* monoclinic HfO2 (space group P21/c), In on Hf's site next to Nb on Hf's site, charge 0, atom: Nb with 7 O at 1.88 to 2.27 Å, part of the defect: PBEsol ΔSCF on r2SCAN geometries (remark: such values missed their lab check, which had only other elements) core-level Nb 3d binding-energy shift (relative to Nb on Hf's site at charge +1) -0.31 eV